Within optB88-vdW, Y2TaSbO8 [Cm] (remark: doubtful) is found to have a hole mass (harmonic mean over directions) of 2.101 m_e.